* NbTe5 [Cmcm], sheet, 2 layers: HSE06+D3(BJ) E_vac − EF 4.17 eV
* Hf2Se, (0001) film, about 12 Å thick, with Sn for the outermost Hf: DFT-r2SCAN (remark: doubtful) E_vac − EF 3.24 eV
* Zr8CN2 (001) [#12], 9.7 Å film: DFT-HSE06 E_vac − EF 4.17 eV
* Hf2ZnSi [P21/m], (100) surface, 9.9 Å film: BEEF-vdW E_vac − EF 4.55 eV
* Ag2Cu3 (101) [#139], 8.2 Å film: DFT-HSE06 E_vac − EF 4.17 eV
* Ti2Cr2C3 (001) [#12], 4.8 Å film: DFT-PBEsol E_vac − EF 4.27 eV
* BaSrF2 [R-3m], (11-20) surface, 8.8 Å film: DFT-HSE06 E_vac − EF 2.21 eV
* Y4Co4Ga (010) [#12], 8.0 Å film: DFT-r2SCAN E_vac − EF 3.20 eV
* Pt2PdGe4 (11-20) [#166], 4.0 Å film: DFT-HSE06 E_vac − EF 4.62 eV
* Co2ZnSi (110) [#123], 11.4 Å film: DFT-HSE06 E_vac − EF 4.68 eV
* AgAuS2 (010) [#12], 3.6 Å film: HISS E_vac − EF 6.26 eV
* CaIr2RhAl4 [R-3m], (10-10) surface, 6.1 Å film: DFT-PBEsol E_vac − EF 3.12 eV
* Ca2Ni2Zn (100) [#71], 8.2 Å film: DFT-r2SCAN E_vac − EF 3.05 eV
* Zr2Ge (100) [#129], 9.8 Å film: DFT-HSE06 E_vac − EF 3.61 eV
* Y3Ni2CuAl3, (10-10)-oriented slab, about 12 Å thick (on the ordered crystal's own axes), with Sc for the outermost Y: DFT-PBEsol E_vac − EF 3.47 eV
* In2VO5 [Cmcm], (001) surface, 10.3 Å film: DFT-PBEsol E_vac − EF 4.54 eV
* Au2Cu (001) [#139], 11.4 Å film: DFT-r2SCAN (remark: doubtful) E_vac − EF 4.97 eV
* Ba2ZnIn, (110) film, about 14 Å thick, with Y for the outermost Ba: DFT-HSE06 E_vac − EF 3.48 eV
* ScTiSi, (001)-oriented slab, about 7 Å thick (on the ordered crystal's own axes), with Zr for the outermost Sc: DFT-r2SCAN E_vac − EF 3.04 eV
* V2Fe3Al, (101)-oriented slab, about 11 Å thick ({310} on the underlying cubic axes), with Cu for the outermost Fe: DFT-PBEsol E_vac − EF 4.13 eV
* TiIr2In [P4/mmm], (110) surface, 6.3 Å film: DFT-PBEsol E_vac − EF 4.60 eV
* HfAgGe2 (100) [#129], 7.7 Å film: DFT-PBEsol E_vac − EF 4.61 eV
* RhPtGe2 (010) [#31], 16.6 Å film: DFT-r2SCAN E_vac − EF 4.80 eV
* CaRuGa2 [Pnma], (001) surface, 8.8 Å film: DFT-PBEsol E_vac − EF 3.26 eV
* MgLa2 (110) [#123], 7.9 Å film: r2SCAN+SOC E_vac − EF 3.10 eV
* Ca2MgRh3, (10-10) film, about 10 Å thick (on the ordered crystal's own axes): DFT-PBEsol E_vac − EF 3.06 eV
* TaMo3Se8 [#6], 2D sheet, 1 layer: rVV10 E_vac − EF 5.42 eV
* Y2Pt4InAl [P-3m1], (10-10) surface, 11.5 Å film: OFR2 E_vac − EF 3.69 eV
* IrAu8 (110) [#139], 18.2 Å film: BEEF-vdW E_vac − EF 5.31 eV
* Hf3C2N (10-10) [#164], 8.4 Å film: DFT-r2SCAN E_vac − EF 4.47 eV
* TaNi2Te3, point defect Pd_Ni (9-fold site) in a sheet, 1 in 12: WC (remark: doubtful: the result may have an error that comes from the set-up or the analysis) E_vac − EF 4.57 eV
* Mg5Rh4In (110) [#123], 6.6 Å film: DFT-r2SCAN E_vac − EF 4.28 eV